amorphous gallium zinc oxide with an atomic Ga:Zn ratio of 1:1, O atom (neighbours Ga at 1.84 Å (which has 4 O), Zn at 1.89 Å (4 O), Zn at 2.07 Å (4 O)), melt-quench model no. 7, without defects, 1 eV smearing, energy calibration from the experimental ZnO peak position
functional: LAK with a full core hole on r2SCAN geometries
remark: such values missed their lab check; a learned potential made the glass
E_onset (O K-edge, σ = 0.25 Mb): 532.00 eV
center of gravity of the O K-edge absorption from 528 to 548 eV: 538.35 eV
O K-edge XAS peak position (1st of 4 peaks): 533.7 eV
O K-edge XAS peak position (peak 2 of 4): 535.2 eV
position of the 3rd of 4 oxygen K-edge X-ray absorption peaks: 537.9 eV
oxygen K-edge absorption peak energy (4th of 4 peaks): 545.2 eV

amorphous InGaZnO_x (In/Ga/Zn molar ratio 2/1/3), O atom (neighbours Ga at 1.81 Å (which has 4 O), Zn at 2.03 Å (4 O), In at 2.07 Å (5 O)), melt-quench model no. 7, without defects, 1 eV smearing, energy calibration from the experimental ZnO peak position
functional: r2SCAN with a full core hole
remark: such values missed their lab check; a learned potential made the glass
E_onset (O K-edge, σ = 0.25 Mb): 531.76 eV
center of gravity of the O K-edge absorption from 528 to 548 eV: 538.73 eV
O K-edge XAS peak position (1st of 3 peaks): 533.2 eV
O K-edge XAS peak position (peak 2 of 3): 537.1 eV
position of the 3rd of 3 oxygen K-edge X-ray absorption peaks: 540.1 eV

amorphous InGaZnO_x (In/Ga/Zn molar ratio 1/4/1), O atom (neighbours Ga at 1.80 Å (which has 4 O), Ga at 1.94 Å (4 O), Zn at 1.97 Å (5 O)), melt-quench model no. 2, without defects, 1 eV smearing, energy calibration from the experimental ZnO peak position
functional: r2SCAN with half a core hole
remark: such values missed their lab check; a learned potential made the glass
E_onset (O K-edge, σ = 0.25 Mb): 532.54 eV
center of gravity of the O K-edge absorption from 528 to 548 eV: 539.47 eV
O K-edge XAS peak position (1st of 3 peaks): 534.6 eV
O K-edge XAS peak position (peak 2 of 3): 536.3 eV
position of the 3rd of 3 oxygen K-edge X-ray absorption peaks: 540.1 eV

amorphous InGaZnO_x (In/Ga/Zn molar ratio 5/1/3), O atom (of a hydroxyl; neighbours Ga at 1.87 Å (which has 4 O), In at 2.18 Å (5 O); H at 0.990 Å; 0.99 Å from the defect) at interstitial H (charge +1; as a hydroxyl; nearest metals In at 2.5 Å, Ga at 2.5 Å, Zn at 2.9 Å, In at 2.9 Å and In at 3.1 Å), broadening width 1 eV, energies corrected to reproduce the experimental peak in ZnO
functional: r2SCAN with half a core hole
remark: such values missed their lab check; a learned potential made the glass; includes a lasting rearrangement of the glass
E_onset (O K-edge, σ = 0.25 Mb): 533.65 eV
center of gravity of the O K-edge absorption from 528 to 548 eV: 540.18 eV
O K-edge XAS peak position (1st of 3 peaks): 538.4 eV
O K-edge XAS peak position (peak 2 of 3): 540.5 eV
position of the 3rd of 3 oxygen K-edge X-ray absorption peaks: 542.4 eV

amorphous indium zinc oxide with an atomic In:Zn ratio of 2:1, O atom (neighbours Zn at 2.03 Å (which has 4 O), In at 2.17 Å (5 O), In at 2.18 Å (5 O), In at 2.31 Å (5 O)), melt-quench model no. 4, without defects, 1 eV smearing, energy calibration from the experimental ZnO peak position
functional: r2SCAN with a full core hole
remark: such values missed their lab check; a learned potential made the glass
E_onset (O K-edge, σ = 0.25 Mb): 531.76 eV
center of gravity of the O K-edge absorption from 528 to 548 eV: 537.98 eV
O K-edge XAS peak position (1st of 2 peaks): 533.9 eV
O K-edge XAS peak position (peak 2 of 2): 536.6 eV

amorphous indium gallium oxide with an atomic In:Ga ratio of 1:2, random O atom, non-defective
functional: r2SCAN with half a core hole
remark: such values missed their lab check; a learned potential made the glass
mean O K-edge absorption onset over 64 sites (cross-section threshold 0.25 Mb, 1 eV broadening, calibrated to the measured ZnO peak): 532.36 eV
onset energy E_onset of the O K absorption edge at 0.25 Mb (smallest of 64 site values, 1 eV broadening, calibrated against the measured ZnO peak): 531.11 eV
onset energy E_onset of the O K absorption edge at 0.25 Mb (largest of 64 site values, 1 eV broadening, calibrated against the measured ZnO peak): 533.64 eV
variability (1 SD) of the O K-edge absorption threshold across 64 sites: 0.55 eV
mean O K-edge NEXAFS onset of the 12 sites having 3 Ga as bonded neighbours (threshold of 0.25 Mb, spectra broadened by 1 eV and calibrated to the experimental peak of ZnO): 533.12 eV
photon energy at which the O K-edge cross-section first reaches 0.25 Mb, averaged over the 16 sites bonded to 2 In and 1 Ga (1 eV broadening, calibrated to the measured ZnO peak): 531.87 eV

amorphous indium gallium oxide with an atomic In:Ga ratio of 1:1, O atom (neighbours In at 2.04 Å (which has 5 O), In at 2.07 Å (5 O), In at 2.10 Å (5 O); 2.58 Å from the defect) at an O vacancy (charge +2; the missing O was bonded to 3 In and 1 Ga; nearest metals In at 2.4 Å, In at 2.5 Å, Ga at 2.7 Å, In at 2.7 Å and Ga at 3.2 Å), broadening width 1 eV, energies corrected to reproduce the experimental peak in ZnO
functional: LAK with a full core hole on r2SCAN geometries
remark: such values missed their lab check; a learned potential made the glass; the structure isn't a minimum in HSE06
E_onset (O K-edge, σ = 0.25 Mb): 531.16 eV
center of gravity of the O K-edge absorption from 528 to 548 eV: 538.37 eV
O K-edge XAS peak position (1st of 3 peaks): 532.9 eV
O K-edge XAS peak position (peak 2 of 3): 539.1 eV
position of the 3rd of 3 oxygen K-edge X-ray absorption peaks: 546.6 eV

amorphous gallium zinc oxide with an atomic Ga:Zn ratio of 1:5, O atom (neighbours Zn at 1.83 Å (which has 4 O), Zn at 1.90 Å (4 O), Zn at 1.90 Å (4 O); 3.15 Å from the defect) at an O vacancy (charge 0; the missing O was bonded to 4 Zn; nearest metals Zn at 1.4 Å, Zn at 1.9 Å, Zn at 1.9 Å, Ga at 3.3 Å and Zn at 3.5 Å), broadening width 1 eV, energies corrected to reproduce the experimental peak in ZnO
functional: r2SCAN with half a core hole
remark: such values missed their lab check; a learned potential made the glass
E_onset (O K-edge, σ = 0.25 Mb): 531.74 eV
center of gravity of the O K-edge absorption from 528 to 548 eV: 538.91 eV
O K-edge XAS peak position (1st of 2 peaks): 536.8 eV
O K-edge XAS peak position (peak 2 of 2): 545.7 eV

amorphous gallium zinc oxide with an atomic Ga:Zn ratio of 2:1, O atom (neighbours Ga at 1.89 Å (which has 4 O), Ga at 1.91 Å (4 O), Ga at 1.96 Å (5 O); 2.47 Å from the defect) at an O vacancy (charge +2; the missing O was bonded to 3 Ga; nearest metals Ga at 2.2 Å, Ga at 2.2 Å, Ga at 2.8 Å, Ga at 3.3 Å and Zn at 3.4 Å), broadening width 1 eV, energies corrected to reproduce the experimental peak in ZnO
functional: r2SCAN with a full core hole
remark: such values missed their lab check; a learned potential made the glass; includes a lasting rearrangement of the glass
E_onset (O K-edge, σ = 0.25 Mb): 532.05 eV
center of gravity of the O K-edge absorption from 528 to 548 eV: 539.00 eV
O K-edge XAS peak position (1st of 3 peaks): 534.6 eV
O K-edge XAS peak position (peak 2 of 3): 537.9 eV
position of the 3rd of 3 oxygen K-edge X-ray absorption peaks: 541.6 eV

amorphous InGaZnO_x (In/Ga/Zn molar ratio 1/3/2), O atom (neighbours Ga at 1.93 Å (which has 4 O), Zn at 2.02 Å (4 O), Zn at 2.02 Å (4 O), In at 2.11 Å (4 O); 3.98 Å from the defect) at an O vacancy (charge 0; the missing O was bonded to 1 In, 2 Ga and 1 Zn; nearest metals In at 1.6 Å, Ga at 2.0 Å, Zn at 2.1 Å, Ga at 2.2 Å and Zn at 3.6 Å), broadening width 1 eV, energies corrected to reproduce the experimental peak in ZnO
functional: r2SCAN with a full core hole
remark: such values missed their lab check; a learned potential made the glass
E_onset (O K-edge, σ = 0.25 Mb): 532.39 eV
center of gravity of the O K-edge absorption from 528 to 548 eV: 538.74 eV
O K-edge XAS peak position (1st of 4 peaks): 534.2 eV
O K-edge XAS peak position (peak 2 of 4): 536.1 eV
position of the 3rd of 4 oxygen K-edge X-ray absorption peaks: 540.1 eV
oxygen K-edge absorption peak energy (4th of 4 peaks): 543.9 eV

amorphous InGaZnO_x (In/Ga/Zn molar ratio 5/1/6), O atom (of a hydroxyl; neighbours In at 2.12 Å (which has 5 O), In at 2.14 Å (5 O), In at 2.63 Å (6 O); H at 0.991 Å; 0.99 Å from the defect) at interstitial H (charge +1; as a hydroxyl; nearest metals Ga at 2.6 Å, In at 2.7 Å, In at 2.8 Å, In at 2.9 Å and Zn at 3.3 Å), broadening width 1 eV, energies corrected to reproduce the experimental peak in ZnO
functional: r2SCAN with half a core hole
remark: such values missed their lab check; a learned potential made the glass
E_onset (O K-edge, σ = 0.25 Mb): 533.13 eV
center of gravity of the O K-edge absorption from 528 to 548 eV: 539.84 eV
O K-edge XAS peak position (1st of 4 peaks): 534.6 eV
O K-edge XAS peak position (peak 2 of 4): 539.9 eV
position of the 3rd of 4 oxygen K-edge X-ray absorption peaks: 544.8 eV
oxygen K-edge absorption peak energy (4th of 4 peaks): 547.1 eV

amorphous InGaZnO_x (In/Ga/Zn molar ratio 1/2/1), O atom (neighbours Zn at 1.94 Å (which has 4 O), Ga at 1.98 Å (5 O), Zn at 2.08 Å (4 O), Ga at 2.15 Å (5 O); 2.52 Å from the defect) at an O vacancy (charge +2; the missing O was bonded to 1 In and 2 Zn; nearest metals Zn at 2.0 Å, In at 2.0 Å, Zn at 2.1 Å, Ga at 3.5 Å and In at 3.7 Å), broadening width 1 eV, energies corrected to reproduce the experimental peak in ZnO
functional: r2SCAN with a full core hole
remark: such values missed their lab check; a learned potential made the glass; includes a lasting rearrangement of the glass
E_onset (O K-edge, σ = 0.25 Mb): 532.11 eV
center of gravity of the O K-edge absorption from 528 to 548 eV: 538.40 eV
O K-edge XAS peak position (1st of 2 peaks): 534.3 eV
O K-edge XAS peak position (peak 2 of 2): 538.0 eV